Simulation summary

crystal; space group; case; method; remark; result
one H substituting for O in amorphous InGaZnO4; -; charge 0, with H bonded to Zn at 1.65 Å, Zn at 1.82 Å, and 2.68 Å from the nearest O; DFT (r2SCAN); a learned potential made the glass; Bader charge of H -0.45 e
H at an interstitial site in amorphous In-Zn oxide (In:Zn = 1:2 at. ratio); -; charge 0, with H bonded to Zn at 1.69 Å, In at 2.06 Å, and 2.23 Å from the nearest O; DFT (r2SCAN); a learned potential made the glass; Bader charge of H -0.25 e
V; Im-3m; interstitial H (H_i) diffusion, at the highest saddle for diffusion in three dimensions, H next to 5 V; DFT (r2SCAN); run without spin, though r2SCAN would give the crystal moments; "Bader charge on H -0.71 e; hydrogen atomic volume V from Bader partitioning 4.4 Å³"
Ni2 Si1; Pnma; H at an interstitial site (H_i), another low site, H next to 3 Ni and 2 Si, 1.58 Å from the nearest ideal Ni site; DFT (r2SCAN); -; "Bader charge on H -0.40 e; hydrogen atomic volume V from Bader partitioning 3.2 Å³"
Ir1 O2; P42/mnm; interstitial H (H_i) diffusion, at the highest saddle for diffusion along [001], H next to 2 O; DFT (r2SCAN); -; "Bader charge on H 0.61 e; hydrogen atomic volume V from Bader partitioning 1.2 Å³"
an O vacancy holding one H in amorphous Ga-Zn oxide (Ga:Zn = 2:1); -; charge 0, with H bonded to Ga at 1.56 Å, Zn at 1.83 Å, and 2.34 Å from the nearest O; DFT (r2SCAN); a learned potential made the glass; Bader charge of H -0.37 e
one H substituting for O in amorphous In-Ga-Zn oxide (In:Ga:Zn = 2:3:1); -; charge 0, with H bonded to Ga at 1.67 Å, and 2.43 Å from the nearest O; DFT (r2SCAN); a learned potential made the glass; Bader charge of H -0.50 e
Ag; Fm-3m; H at an interstitial site (H_i), most stable site, H next to 6 Ag; DFT (r2SCAN); -; "Bader charge on H -0.20 e; hydrogen atomic volume V from Bader partitioning 3.7 Å³"
Cu; Fm-3m; cleavage fracture along a (111) sheet of H_i defects, 9.04 H per nm² or 1 per 2 primitive cells of the plane, neutral cell, cut between atomic planes 2.06 Å apart, with H on the relaxed surface after cleaving; DFT (r2SCAN); -; "Bader charge on H -0.28 e; d_min(H-Cu) 1.694 angstrom; signed perpendicular distance Δz of H above the outermost atom of the host 0.85 angstrom"
Au; Fm-3m; interstitial H, most stable site, H next to 4 Au; DFT (r2SCAN); -; "Bader charge on H -0.02 e; hydrogen atomic volume V from Bader partitioning 2.7 Å³"
an O vacancy holding one H in amorphous In-Ga-Zn oxide (In:Ga:Zn = 1:3:2); -; charge 0, with H bonded to In at 1.80 Å, Zn at 2.13 Å, and 2.49 Å from the nearest O; DFT (r2SCAN); a learned potential made the glass; Bader charge of H -0.44 e
O vacancy with one H inside, in amorphous GaZnO (cation ratio Ga:Zn = 1:1); -; charge 0, with H bonded to Ga at 1.63 Å, Ga at 2.03 Å, and 2.85 Å from the nearest O; DFT (r2SCAN); a learned potential made the glass; Bader charge of H -0.39 e
O vacancy with one H inside, in amorphous InGaO (cation ratio In:Ga = 3:1); -; charge 0, with H bonded to Ga at 1.54 Å, and 2.27 Å from the nearest O; DFT (r2SCAN); a learned potential made the glass; Bader charge of H -0.38 e
C1 Mo1; P-6m2; interstitial H (H_i) diffusion, at the highest saddle for diffusion in three dimensions, H next to 1 C, host C displaced off the lattice sites; DFT (r2SCAN); -; "Bader charge on H -0.25 e; hydrogen atomic volume V from Bader partitioning 2.4 Å³"
one H substituting for O in amorphous In-Ga-Zn oxide (In:Ga:Zn = 3:2:1); -; charge 0, with H bonded to Ga at 1.57 Å, Zn at 1.95 Å, and 2.36 Å from the nearest O; DFT (r2SCAN); a learned potential made the glass; Bader charge of H -0.43 e
TaN; P-6m2; H trapped at a vacancy of Ta, H next to 2 Ta and 4 N; DFT (r2SCAN); -; "Bader charge on H -0.37 e; hydrogen atomic volume V from Bader partitioning 4.6 Å³"
Al1 N1 Ti2; P63/mmc; one H atom captured by the N monovacancy, H next to 6 Ti; DFT (r2SCAN); -; "Bader charge on H -0.86 e; hydrogen atomic volume V from Bader partitioning 6.5 Å³"
Ni3Al; Pm-3m; H trapped at a vacancy of Ni, H next to 5 Ni; DFT (r2SCAN); run without spin, though r2SCAN would give the crystal moments; "Bader charge on H -0.21 e; hydrogen atomic volume V from Bader partitioning 3.4 Å³"
VN; P-6m2; H trapped at a vacancy of V, H next to 1 N; DFT (r2SCAN); -; "Bader charge on H 0.43 e; hydrogen atomic volume V from Bader partitioning 2.2 Å³"
Al1 C1 V2; P63/mmc; H at an interstitial site (H_i), another low site, H next to 3 Al and 2 V, 1.67 Å from the nearest ideal Al site; DFT (r2SCAN); -; "Bader charge on H -0.99 e; hydrogen atomic volume V from Bader partitioning 7.0 Å³"
one H substituting for O in amorphous In-Ga-Zn oxide (In:Ga:Zn = 2:1:2); -; charge 0, with H bonded to Ga at 1.59 Å, Zn at 1.76 Å, and 2.61 Å from the nearest O; DFT (r2SCAN); a learned potential made the glass; Bader charge of H -0.41 e
Ge; Fd-3m; cleavage fracture along a (111) sheet of H_i defects, 7.16 H per nm² or 1 per primitive cell of the plane, neutral cell, cut between atomic planes 2.46 Å apart, with H in the crystal before cleaving; DFT (r2SCAN); the guests' form in the crystal is probably only metastable; "Bader charge on H -0.24 e; d_min(H-Ge) 1.79 angstrom; elongation along the sheet normal 1.09 angstrom"
Pd; Fm-3m; vacancy-trapped hydrogen, H next to 3 Pd; DFT (r2SCAN); run without spin, though r2SCAN would give the crystal moments; "Bader charge on H -0.03 e; hydrogen atomic volume V from Bader partitioning 3.9 Å³"
O vacancy with one H inside, in amorphous InGaO (cation ratio In:Ga = 1:2); -; charge 0, with H bonded to Ga at 1.58 Å, Ga at 1.89 Å, In at 2.42 Å, and 2.51 Å from the nearest O; DFT (r2SCAN); a learned potential made the glass; Bader charge of H -0.44 e
In1 P1; F-43m; interstitial H at the (110) antiphase boundary, after sliding sideways from the ideal structure, charge +1; DFT (r2SCAN); -; "Bader charge on H at the most stable fault site -0.44 e; d_min(H–X) at the minimum-energy site in the fault, X = any neighbouring atom 1.829 angstrom; net atomic charge of H from Bader analysis, far from the fault -0.54 e; distance between H and its closest neighboring atom, far from the fault 1.428 angstrom"
excess hydrogen atom in a-Ti42Si8N50; -; in one cell, at the highest saddle of the easiest endless path, with nearby atoms N 1.24, Ti 1.89, Ti 1.91, Ti 1.95 Å away; DFT (r2SCAN); a learned potential made the glass; "Bader charge on H -0.14 e; approximate partial atomic volume of hydrogen 5.5 Å³; maximum host-atom displacement (Ti atom) 0.30 angstrom"